{"formula": "SnAl4Se7", "sg": "No. 7", "case": "Se interstitial (Se_i)", "xc": "hybrid DFT (HSE06)", "(+2/0) level relative to the valence band maximum [eV]": 0.72, "(+2/0) level's depth below the conduction band minimum [eV]": 2.49, "(0/-1) level relative to the valence band maximum [eV]": 1.83, "(0/-1) level's depth below the conduction band minimum [eV]": 1.38, "(-1/-2) level relative to the valence band maximum [eV]": 2.08, "(-1/-2) level's depth below the conduction band minimum [eV]": 1.13}